Relaxed structures from a DFT study of a free-standing 0.61 nm thick (110) film of Mo3Al (Pm-3n); 7 atomic layers, both faces Mo-terminated and cut 0.87 Å above the next Al layer

They can include metastable forms, forms that only their symmetry keeps from distorting, and reference structures, such as a clean host or a free molecule. Many lattices were held, and may come from another functional.

A film (4 Al and 10 Mo atoms), relaxed in PBEsol:
14
Lattice="4.9501 0 0 0 7.0005 0 0 0 20.3" pbc="T T F"
Mo 0 1.05 7.774
Mo 2.475 2.45 7.774
Al 0 3.651 8.29
Al 2.475 6.85 8.29
Mo 2.475 4.249 9.36
Mo 0 6.252 9.36
Mo 1.238 1.75 10.15
Mo 3.713 1.75 10.15
Mo 0 4.249 10.94
Mo 2.475 6.252 10.94
Al 2.475 3.651 12.01
Al 0 6.85 12.01
Mo 2.475 1.05 12.526
Mo 0 2.45 12.526

A film (4 Al and 10 Mo atoms), relaxed in r2SCAN:
14
Lattice="4.9501 0 0 0 7.0005 0 0 0 20.3" pbc="T T F"
Mo 0 1.047 7.739
Mo 2.475 2.453 7.739
Al 0 3.64 8.284
Al 2.475 6.86 8.284
Mo 2.475 4.255 9.344
Mo 0 6.246 9.344
Mo 1.238 1.75 10.15
Mo 3.713 1.75 10.15
Mo 0 4.255 10.956
Mo 2.475 6.246 10.956
Al 2.475 3.64 12.016
Al 0 6.86 12.016
Mo 2.475 1.047 12.561
Mo 0 2.453 12.561

A film (4 Al and 10 Mo atoms, net moment 3.7 μB), relaxed in r2SCAN:
14
Lattice="4.9501 0 0 0 7.0005 0 0 0 20.3" pbc="T T F"
Mo 0 1.046 7.737
Mo 2.475 2.454 7.737
Al 0 3.644 8.288
Al 2.475 6.857 8.288
Mo 2.475 4.259 9.348
Mo 0 6.242 9.348
Mo 1.238 1.75 10.15
Mo 3.713 1.75 10.15
Mo 0 4.259 10.952
Mo 2.475 6.242 10.952
Al 2.475 3.644 12.012
Al 0 6.857 12.012
Mo 2.475 1.046 12.563
Mo 0 2.454 12.563
